At the the study of adsorption in HSE06 (starting from r2SCAN's structures) level, rock-salt titanium mononitride(100) surface (slab: large) shows an energy of nitrogen adsorption with the Heyd–Scuseria–Ernzerhof (HSE06) functional of 1.21 eV.